First-principles data

crystal & symmetry & system & experiment & functional & result \\
\hline
InLiFr₂Cl₆ & Fm3̄m & neutral Vac(Cl), 30-atom supercell & - & HSE & calculated largest eigenvalue gap in the neighborhood of the Fermi level 2.127 eV; calculated energy of the lowest unoccupied state relative to the highest occupied state 1.094 eV; total spin moment per cell 1 μ_B; largest on-site spin moment 0.302 μ_B \\
akimotoite (MgSiO₃) & - & - & MgSiO3 (enstatite, Pbca): band gap 8.8 eV (300 K, normal-incidence specular reflectance) & r2SCAN0 & calculated largest eigenvalue gap in the neighborhood of the Fermi level 9.773 eV; calculated energy of the lowest unoccupied state relative to the highest occupied state 9.773 eV \\